Task: estimate the HSE06 + spin-orbit coupling result for hole-type charge carriers in GaLaOS<sub>2</sub> (Pbcm).
Answer: peak thermoelectric power factor per relaxation time at room temperature 11 ×10¹⁰ W/(m K² s), peak thermoelectric power factor per relaxation time at 600 K 22 ×10¹⁰ W/(m K² s) and peak thermoelectric power factor per relaxation time at 900 K 30 ×10¹⁰ W/(m K² s)

Task: estimate the r2SCAN + spin-orbit coupling result for hole-type charge carriers in double perovskite dicesium sodium yttrium hexachloride.
Answer: peak thermoelectric power factor per relaxation time at room temperature 25 ×10¹⁰ W/(m K² s), peak thermoelectric power factor per relaxation time at 600 K 36 ×10¹⁰ W/(m K² s) and peak thermoelectric power factor per relaxation time at 900 K 41 ×10¹⁰ W/(m K² s)

Q: What does HSE06 + spin-orbit coupling give for electron carriers in tellurium(IV) oxide (Ima2)?
A: The peak thermoelectric power factor per relaxation time at room temperature is 13 ×10¹⁰ W/(m K² s), the peak thermoelectric power factor per relaxation time at 600 K is 31 ×10¹⁰ W/(m K² s) and the peak thermoelectric power factor per relaxation time at 900 K is 49 ×10¹⁰ W/(m K² s).

Q: What does r2SCAN + spin-orbit coupling give for hole-type charge carriers in MgBa<sub>2</sub>P<sub>2</sub> (Ibam) (remark: The undoped crystal's own electrons and holes change the coefficient by 10 μV/K or more up to 10¹⁸ per cm³ at 900 K, and the second set's often at heavier doping and lower temperature too. Those values hang on the gap, and on giving electrons and holes the same relaxation time. r2SCAN usually makes a gap too narrow. HSE06 gives these bands a gap of 1.27 eV)?
A: The peak thermoelectric power factor per relaxation time at room temperature is 11 ×10¹⁰ W/(m K² s), the peak thermoelectric power factor per relaxation time at 600 K is 32 ×10¹⁰ W/(m K² s) and the peak thermoelectric power factor per relaxation time at 900 K is 47 ×10¹⁰ W/(m K² s).

Q: What does r2SCAN + spin-orbit coupling give for electrons in Ba2Ca2BiSbS (I4mm) (remark: The undoped crystal's own electrons and holes change the coefficient by 10 μV/K or more up to 10¹⁸ per cm³ at 600 K and up to 10¹⁹ at 900 K, and the second set's often at heavier doping and lower temperature too. Those values hang on the gap, and on giving electrons and holes the same relaxation time. r2SCAN usually makes a gap too narrow. HSE06 gives these bands a gap of 0.56 eV)?
A: The peak thermoelectric power factor per relaxation time at room temperature is 2.7 ×10¹⁰ W/(m K² s), the peak thermoelectric power factor per relaxation time at 600 K is 7.3 ×10¹⁰ W/(m K² s) and the peak thermoelectric power factor per relaxation time at 900 K is 15 ×10¹⁰ W/(m K² s).

Task: estimate the HSE06 + spin-orbit coupling result for electrons in Ru2NbAl (Fm-3m).
Answer: peak thermoelectric power factor per relaxation time at room temperature 5.3 ×10¹⁰ W/(m K² s), peak thermoelectric power factor per relaxation time at 600 K 15 ×10¹⁰ W/(m K² s) and peak thermoelectric power factor per relaxation time at 900 K 28 ×10¹⁰ W/(m K² s)

Task: estimate the r2SCAN + spin-orbit coupling result for electron carriers in La<sub>3</sub>ONS<sub>2</sub> (C2/m).
Answer: peak thermoelectric power factor per relaxation time at room temperature 6.5 ×10¹⁰ W/(m K² s), peak thermoelectric power factor per relaxation time at 600 K 17 ×10¹⁰ W/(m K² s) and peak thermoelectric power factor per relaxation time at 900 K 26 ×10¹⁰ W/(m K² s)

Task: estimate the HSE06 + spin-orbit coupling result for electron carriers in Pt<sub>4</sub>Zr<sub>3</sub>Sb<sub>4</sub> (I-42m).
Answer: highest power factor normalised by the relaxation time at room temperature with a Seebeck coefficient of magnitude no less than 100 microvolts per K 7.1 ×10¹⁰ W/(m K² s)

Task: estimate the HSE06 + spin-orbit coupling result for electron carriers in CaBaGeO<sub>4</sub> (P2<sub>1</sub>/m).
Answer: peak thermoelectric power factor per relaxation time at room temperature 2.8 ×10¹⁰ W/(m K² s), peak thermoelectric power factor per relaxation time at 600 K 7.6 ×10¹⁰ W/(m K² s) and peak thermoelectric power factor per relaxation time at 900 K 14 ×10¹⁰ W/(m K² s)

Task: estimate the HSE06 + spin-orbit coupling result for electron carriers in SbP<sub>3</sub>O<sub>9</sub> (Cc).
Answer: peak thermoelectric power factor per relaxation time at room temperature 7.2 ×10¹⁰ W/(m K² s), peak thermoelectric power factor per relaxation time at 600 K 12 ×10¹⁰ W/(m K² s) and peak thermoelectric power factor per relaxation time at 900 K 12 ×10¹⁰ W/(m K² s)

Q: What does r2SCAN + spin-orbit coupling give for hole-type charge carriers in Mg<sub>2</sub>CaP<sub>2</sub> (P-3m1)?
A: The highest power factor normalised by the relaxation time at room temperature with a Seebeck coefficient of magnitude no less than 100 microvolts per K is 5.0 ×10¹⁰ W/(m K² s) and the highest power factor normalised by the relaxation time at 600 K with a Seebeck coefficient of magnitude no less than 100 microvolts per K is 28 ×10¹⁰ W/(m K² s).

Task: estimate the r2SCAN + spin-orbit coupling result for electrons in Ba2GaSnP (P21/m) (remark: The undoped crystal's own electrons and holes change the coefficient by 10 μV/K or more up to 10¹⁹ per cm³ at 300 K, up to 10²⁰ at 600 K and up to 10²⁰ at 900 K, and the second set's often at heavier doping and lower temperature too. Those values, of which some even have their sign reversed, hang on the gap, and on giving electrons and holes the same relaxation time. r2SCAN usually makes a gap too narrow. HSE06 gives these bands a gap of 0.25 eV).
Answer: peak thermoelectric power factor per relaxation time at room temperature 13 ×10¹⁰ W/(m K² s), peak thermoelectric power factor per relaxation time at 600 K 24 ×10¹⁰ W/(m K² s) and peak thermoelectric power factor per relaxation time at 900 K 30 ×10¹⁰ W/(m K² s)

Q: What does r2SCAN + spin-orbit coupling give for hole-type charge carriers in TiAsTe (Immm) (remark: The undoped crystal's own electrons and holes change the coefficient by 10 μV/K or more up to 10²¹ per cm³ at 300 K, up to 10²¹ at 600 K and up to 10²¹ at 900 K, and the second set's often at heavier doping and lower temperature too. Those values, of which some even have their sign reversed, hang on the overlap, and on giving electrons and holes the same relaxation time. r2SCAN can close a real gap. HSE06 gives these bands no gap)?
A: The peak thermoelectric power factor per relaxation time at room temperature is 1.1 ×10¹⁰ W/(m K² s), the peak thermoelectric power factor per relaxation time at 600 K is 5.8 ×10¹⁰ W/(m K² s) and the peak thermoelectric power factor per relaxation time at 900 K is 7.4 ×10¹⁰ W/(m K² s).

Q: What does r2SCAN + spin-orbit coupling give for electron carriers in C<sub>5</sub>H<sub>5</sub>N<sub>2</sub>NaO<sub>4</sub> (P-1) (remark: The electrons are so heavy that they may hop rather than move in bands, which the calculation assumes)?
A: The peak thermoelectric power factor per relaxation time at room temperature is 6.7 ×10¹⁰ W/(m K² s), the peak thermoelectric power factor per relaxation time at 600 K is 9.6 ×10¹⁰ W/(m K² s) and the peak thermoelectric power factor per relaxation time at 900 K is 10 ×10¹⁰ W/(m K² s).

Q: What does r2SCAN + spin-orbit coupling give for electron carriers in Ag<sub>2</sub>AsPSe<sub>4</sub> (P1)?
A: The peak thermoelectric power factor per relaxation time at room temperature is 17 ×10¹⁰ W/(m K² s), the peak thermoelectric power factor per relaxation time at 600 K is 39 ×10¹⁰ W/(m K² s) and the peak thermoelectric power factor per relaxation time at 900 K is 50 ×10¹⁰ W/(m K² s).

Task: estimate the r2SCAN + spin-orbit coupling result for electron carriers in ScYSrTe<sub>4</sub> (P2/m) (remark: The undoped crystal's own electrons and holes change the coefficient by 10 μV/K or more up to 10¹⁸ per cm³ at 600 K and up to 10¹⁹ at 900 K, and the second set's often at heavier doping and lower temperature too. Those values hang on the gap, and on giving electrons and holes the same relaxation time. r2SCAN usually makes a gap too narrow. HSE06 gives these bands a gap of 0.73 eV).
Answer: highest power factor normalised by the relaxation time at room temperature with a Seebeck coefficient of magnitude no less than 100 microvolts per K 6.6 ×10¹⁰ W/(m K² s)

Q: What does r2SCAN + spin-orbit coupling give for hole-type charge carriers in TaLa<sub>2</sub>LiO<sub>6</sub> (P2<sub>1</sub>/c)?
A: The peak thermoelectric power factor per relaxation time at room temperature is 19 ×10¹⁰ W/(m K² s), the peak thermoelectric power factor per relaxation time at 600 K is 18 ×10¹⁰ W/(m K² s) and the peak thermoelectric power factor per relaxation time at 900 K is 17 ×10¹⁰ W/(m K² s).

Task: estimate the r2SCAN + spin-orbit coupling result for electron carriers in ScKRb<sub>2</sub>F<sub>6</sub> (I4/m).
Answer: peak thermoelectric power factor per relaxation time at room temperature 3.1 ×10¹⁰ W/(m K² s), peak thermoelectric power factor per relaxation time at 600 K 6.9 ×10¹⁰ W/(m K² s) and peak thermoelectric power factor per relaxation time at 900 K 9.8 ×10¹⁰ W/(m K² s)

Task: estimate the HSE06 + spin-orbit coupling result for hole-type charge carriers in GaCd<sub>2</sub>AgS<sub>4</sub> (I-42m).
Answer: highest power factor normalised by the relaxation time at room temperature with a Seebeck coefficient of magnitude no less than 100 microvolts per K 16 ×10¹⁰ W/(m K² s)

Q: What does r2SCAN + spin-orbit coupling give for electron carriers in CrVO4-type indium(III) phosphate?
A: The peak thermoelectric power factor per relaxation time at room temperature is 2.6 ×10¹⁰ W/(m K² s), the peak thermoelectric power factor per relaxation time at 600 K is 7.1 ×10¹⁰ W/(m K² s) and the peak thermoelectric power factor per relaxation time at 900 K is 13 ×10¹⁰ W/(m K² s).

Q: What does r2SCAN + spin-orbit coupling give for electrons in RbLi(BH4)2 (Cmc21)?
A: The peak thermoelectric power factor per relaxation time at room temperature is 3.8 ×10¹⁰ W/(m K² s), the peak thermoelectric power factor per relaxation time at 600 K is 10 ×10¹⁰ W/(m K² s) and the peak thermoelectric power factor per relaxation time at 900 K is 19 ×10¹⁰ W/(m K² s).

Task: estimate the r2SCAN + spin-orbit coupling result for holes in AgCuGa2Te2Se2 (C2) (remark: The undoped crystal's own electrons and holes change the coefficient by 10 μV/K or more up to 10¹⁸ per cm³ at 600 K and up to 10¹⁹ at 900 K, and the second set's often at heavier doping and lower temperature too. Those values, of which some even have their sign reversed, hang on the gap, and on giving electrons and holes the same relaxation time. r2SCAN usually makes a gap too narrow. HSE06 gives these bands a gap of 1.07 eV).
Answer: highest power factor normalised by the relaxation time at room temperature with a Seebeck coefficient of magnitude no less than 100 microvolts per K 6.1 ×10¹⁰ W/(m K² s) and highest power factor normalised by the relaxation time at 600 K with a Seebeck coefficient of magnitude no less than 100 microvolts per K 25 ×10¹⁰ W/(m K² s)

Task: estimate the r2SCAN + spin-orbit coupling result for electron carriers in L12 Al<sub>3</sub>Lu (Pm-3m) (remark: The undoped crystal's own electrons and holes change the coefficient by 10 μV/K or more up to 10²¹ per cm³ at 300 K, up to 10²¹ at 600 K and up to 10²¹ at 900 K, and the second set's often at heavier doping and lower temperature too. Those values, of which some even have their sign reversed, hang on the overlap, and on giving electrons and holes the same relaxation time. r2SCAN can close a real gap. HSE06 gives these bands no gap).
Answer: peak thermoelectric power factor per relaxation time at 900 K 0.00061 ×10¹⁰ W/(m K² s)

Q: What does HSE06 + spin-orbit coupling give for hole-type charge carriers in SnMgCu<sub>2</sub>Te<sub>4</sub> (I-42m)?
A: The peak thermoelectric power factor per relaxation time at room temperature is 5.2 ×10¹⁰ W/(m K² s), the peak thermoelectric power factor per relaxation time at 600 K is 17 ×10¹⁰ W/(m K² s) and the peak thermoelectric power factor per relaxation time at 900 K is 33 ×10¹⁰ W/(m K² s).